monoclinic RuS₃O₉ in Cc; r2SCAN; occupation n_4d per Ru atom 6.4; occupied Ru 4d band centre relative to the VBM -1.80 eV; occupation n_3p per S atom 1.6; occupied S 3p band centre relative to the VBM -6.85 eV; occupation n_2p per O atom 4.7; occupied O 2p band centre relative to the VBM -4.73 eV
monoclinic IrCoZr₂As₂ in Pm; r2SCAN; V/N 18 Å³ per atom